Calculated properties

PBEsol predicts that hexagonal Se2 Tl1 Y1 (space group P63/mmc, hexagonal) (+1% (0001) biaxial strain) has a volume of 28 Å³ per atom. r2SCAN predicts that NiAu5Pd2 (space group C222) has a mean distance from Au to its 12 nearest neighbours of 2.833 Å. HSE06+D3(BJ) gives trigonal Hf2 Te6 Ti1 (space group P-3m1, trigonal) (+1% (0001) biaxial strain) a theoretical band gap of 0.0 eV. MACE-MPA-0 (machine-learned potential) gives orthorhombic Li3 Sb1 Se2 Te2 (space group Cmm2, orthorhombic) a volume of 36 Å³ per atom.